[GGA-PBEsol] ZnY (space group Pm3̄m), on the lattice of YCu: incompressibility = 89 GPa; vs expt.: unstrained ZnY (Pm-3m): bulk modulus = 62 GPa
[EAM (force field)] L12 CuPt3 (space group Pm-3m): incompressibility = 263 GPa
[PET-MAD-S 1.6 (machine-learned potential)] Cd₂BaP₂ (space group P3̄m1): incompressibility = 54 GPa
[PET-OMat-S (machine-learned potential)] Al₂Hf₅C₃ (space group R3̄m): incompressibility = 148 GPa
[MACE-MPA-0 (machine-learned potential)] Co₆MoTi (space group P6̄m2): incompressibility = 197 GPa
[GGA-PBE] ordered W₀.₅Mo₀.₅O₃ (space group P4/mmm): incompressibility = 222 GPa
[rVV10] B1 TaC: incompressibility = 311 GPa; vs expt.: bulk modulus = 330 GPa
[PET-OMat-S (machine-learned potential)] Sc3InAlN5 (space group C2/m): incompressibility = 198 GPa
[PET-OMat-S (machine-learned potential)] Zn6SSe2Te3 (space group P3m1): incompressibility = 49 GPa
[PET-OMAD-S (machine-learned potential)] In2GaSb3 (space group P3m1): incompressibility = 43 GPa
[PBE+D3(BJ)] PbGeF₈ (space group C2/m): incompressibility = 34 GPa
[SevenNet-l3i5 (machine-learned potential)] Al₂NiLa (space group Cmmm): incompressibility = 79 GPa
[SevenNet-l3i5 (machine-learned potential)] ZrSnSi₂O₈ (space group I4̄m2): incompressibility = 194 GPa
[PET-MAD-S 1.6 (machine-learned potential)] InYN₂ (space group P4/mmm): incompressibility = 161 GPa
[r²SCAN] SiSn (space group P63mc): incompressibility = 64 GPa
[PET-OMAD-S (machine-learned potential)] GaAlP2 (space group P-4m2): incompressibility = 81 GPa